Holes in Ag₂TiO₃ (silver metatitanate) in #15 was studied in HSE06+SOC, where its thermopower at 900 K for a doping level of 1e+18 cm⁻³ equals 799 μV K⁻¹, its thermopower at 900 K for a doping level of 1e+19 cm⁻³ equals 601 μV K⁻¹, its thermopower at 900 K for a doping level of 1e+20 cm⁻³ equals 403 μV K⁻¹ and its thermopower at 900 K for a doping level of 1e+21 cm⁻³ equals 207 μV K⁻¹.
Within HSE06+SOC, holes in AgGeNbO₅ in #15 (remark: The holes are so heavy that they may hop rather than move in bands, which the calculation assumes) is found to have a thermopower at 900 K for a doping level of 1e+18 cm⁻³ of 825 μV K⁻¹, a thermopower at 900 K for a doping level of 1e+19 cm⁻³ of 627 μV K⁻¹, a thermopower at 900 K for a doping level of 1e+20 cm⁻³ of 428 μV K⁻¹ and a thermopower at 900 K for a doping level of 1e+21 cm⁻³ of 228 μV K⁻¹.
Within r²SCAN+SOC, holes in La2YSbO7 in Imma is found to have a thermopower at 900 K for a doping level of 1e+18 cm⁻³ of 708 μV K⁻¹, a thermopower at 900 K for a doping level of 1e+19 cm⁻³ of 510 μV K⁻¹, a thermopower at 900 K for a doping level of 1e+20 cm⁻³ of 313 μV K⁻¹ and a thermopower at 900 K for a doping level of 1e+21 cm⁻³ of 128 μV K⁻¹.
Within r²SCAN+SOC, electrons in TbS₂ (terbium disulfide) in #14 (remark: The undoped crystal's own electrons and holes change the coefficient by 10 μV/K or more up to 10¹⁸ per cm³ at 600 K and up to 10¹⁹ at 900 K, and the second set's often at heavier doping and lower temperature too. Those values hang on the gap, and on giving electrons and holes the same relaxation time. r2SCAN usually makes a gap too narrow. In the DFT code and without spin-orbit coupling, HSE06 gives these bands a gap of 1.06 eV) is found to have a thermopower at 900 K for a doping level of 1e+18 cm⁻³ of -56 μV K⁻¹, a thermopower at 900 K for a doping level of 1e+19 cm⁻³ of -291 μV K⁻¹ and a thermopower at 900 K for a doping level of 1e+20 cm⁻³ of -140 μV K⁻¹.
Electrons in Ga2TeS4 in I4/m was studied in r²SCAN+SOC, where its thermopower at 900 K for a doping level of 1e+18 cm⁻³ equals -740 μV K⁻¹, its thermopower at 900 K for a doping level of 1e+19 cm⁻³ equals -542 μV K⁻¹, its thermopower at 900 K for a doping level of 1e+20 cm⁻³ equals -345 μV K⁻¹ and its thermopower at 900 K for a doping level of 1e+21 cm⁻³ equals -157 μV K⁻¹.
Within HSE06+SOC, electrons in La₂S₂Te in #164 is found to have a thermopower at 900 K for a doping level of 1e+18 cm⁻³ of -634 μV K⁻¹, a thermopower at 900 K for a doping level of 1e+19 cm⁻³ of -437 μV K⁻¹, a thermopower at 900 K for a doping level of 1e+20 cm⁻³ of -247 μV K⁻¹ and a thermopower at 900 K for a doping level of 1e+21 cm⁻³ of -106 μV K⁻¹.
Holes in BaCa₆O₁₇P₄ in #166 was studied in HSE06+SOC (remark: The holes are so heavy that they may hop rather than move in bands, which the calculation assumes), where its thermopower at 900 K for a doping level of 1e+18 cm⁻³ equals 818 μV K⁻¹, its thermopower at 900 K for a doping level of 1e+19 cm⁻³ equals 620 μV K⁻¹, its thermopower at 900 K for a doping level of 1e+20 cm⁻³ equals 421 μV K⁻¹ and its thermopower at 900 K for a doping level of 1e+21 cm⁻³ equals 216 μV K⁻¹.
Within HSE06+SOC, electrons in zhangpeishanite (barium chlorofluoride) is found to have a thermopower at 900 K for a doping level of 1e+18 cm⁻³ of -564 μV K⁻¹, a thermopower at 900 K for a doping level of 1e+19 cm⁻³ of -366 μV K⁻¹ and a thermopower at 900 K for a doping level of 1e+20 cm⁻³ of -179 μV K⁻¹.